Computed values

Formula; Case; Method; Remark; Reacting H-C distance at the transition state [Å]; Reacting Zn-O distance at the transition state (shorter of two) [Å]; Reacting Zn-O distance at the transition state (longer of two) [Å]; Reacting O-H distance at the transition state [Å]; Reacting Zn-C distance at the transition state [Å]
amorphous HfO2 with 6.7 OH/nm²; "reaction O-H* + ZnEt2 → O-ZnEt* + C2H6 (ZnEt2 = diethylzinc) at a full inhibitor layer of aniline (bound by aniline + OH* → C6H6N* + H2O; 4.2 per nm²), less one molecule per cell,, in-plane cell area 1.19 nm²"; r²SCAN+rVV10; one patch of a glass that a learned potential made; 1.46; 2.09; 2.89; 1.20; 2.13